K₃LiPt₂O₆ (potassium lithium platinum oxide) (space group C2/m, no. 12) by GGA-PBE => net magnetization 0.00 Bohr magnetons per atom
Li₂MoO₄ (dilithium molybdate) (space group C2, no. 5) by r²SCAN => net magnetization 0.00 Bohr magnetons per atom
LiMnFeF₆ (lithium manganese iron fluoride) (space group R3, no. 146) by r2SCAN+U => net magnetization 0.00 Bohr magnetons per atom
intermetallic Fe₄Pt (space group I4/m, no. 87) by r²SCAN => net magnetization 2.38 Bohr magnetons per atom
CNBr (space group Pmmn, no. 59) by HSE06+D3 => net magnetization 0.00 Bohr magnetons per atom
LuB₃O₆ (space group R3, no. 146) by GGA-PBE => net magnetization 0.00 Bohr magnetons per atom
SrFe2N3 (space group P21/c) by r²SCAN => net magnetization 0.00 Bohr magnetons per atom
Rb3Mn5O12 (space group P-1) by r²SCAN (remark: the magnetic order is undecided) => net magnetization 0.40 Bohr magnetons per atom
GeAsTe (space group P3̄m1, no. 164) by r2SCAN+rVV10 => net magnetization 0.00 Bohr magnetons per atom
Cs3LuBr6 (space group R-3c) by r²SCAN => net magnetization 0.00 Bohr magnetons per atom
UNi₂P₂ (uranium nickel phosphide) (space group I4/mmm, no. 139) by r²SCAN => net magnetization 0.00 Bohr magnetons per atom
LiFeSi₂O₆ (space group P3₂, no. 145) by r2SCAN+U => net magnetization 0.00 Bohr magnetons per atom
Li₂CO₃ (lithium carbonate) (space group C222₁, no. 20) by r²SCAN => net magnetization 0.00 Bohr magnetons per atom
CsMnSb (cesium manganese antimonide) (space group P4/nmm, no. 129) by r2SCAN+rVV10 => net magnetization 0.00 Bohr magnetons per atom
Ba4Hg5O8I2 (space group C2/m) by r²SCAN => net magnetization 0.00 Bohr magnetons per atom
ScHfBe4C4 (space group P-3m1) by r2SCAN+rVV10 => net magnetization 0.00 Bohr magnetons per atom
Sr₂EuPbO (strontium europium lead oxide) (space group P4/mmm, no. 123) by r2SCAN+rVV10 => net magnetization 0.00 Bohr magnetons per atom
NaV₂HS₂ (space group P4/mmm, no. 123) by r2SCAN+rVV10 => net magnetization 0.00 Bohr magnetons per atom
CaZnSbF (space group P4/nmm, no. 129) by r²SCAN => net magnetization 0.00 Bohr magnetons per atom
TmCoNi3B4 (space group Pmn21) by GGA-PBE (remark: 4f moments left out) => net magnetization 0.00 Bohr magnetons per atom
Sr₃(BO₃)P (space group P6₃/mmc, no. 194) by r²SCAN => net magnetization 0.00 Bohr magnetons per atom
Li2CoCrO4 (space group R-3m) by r2SCAN+U => net magnetization 0.00 Bohr magnetons per atom
intermetallic ScCu₄Au (space group P6₃mc, no. 186) by r²SCAN => net magnetization 0.00 Bohr magnetons per atom
BeMnGeTe₄ (space group I4̄, no. 82) by r2SCAN+rVV10 => net magnetization 0.00 Bohr magnetons per atom
MnF₂ (manganese difluoride) (space group Pa3̄, no. 205) by r2SCAN+U => net magnetization 0.00 Bohr magnetons per atom
Bi₂PdO₄ (bismuth palladium oxide) (space group I4mm, no. 107) by r2SCAN+rVV10 => net magnetization 0.00 Bohr magnetons per atom
ZnGeP₂ (ZGP) (space group Pmc2₁, no. 26) by HSE => net magnetization 0.00 Bohr magnetons per atom
scheelite-type rubidium perrhenate by r2SCAN+rVV10 => net magnetization 0.00 Bohr magnetons per atom
LaLuSe₂ (lanthanum lutetium selenide) (space group R3̄m, no. 166) by r²SCAN => net magnetization 0.00 Bohr magnetons per atom
MgCr₂O₇ (magnesium dichromate) (space group C2, no. 5) by r2SCAN+U => net magnetization 0.00 Bohr magnetons per atom
NaOH·4H₂O (space group Imm2, no. 44) by r2SCAN+rVV10 => net magnetization 0.00 Bohr magnetons per atom
Gd₃CdC (gadolinium cadmium carbide) (space group Pm3̄m, no. 221) by r²SCAN => net magnetization 4.52 Bohr magnetons per atom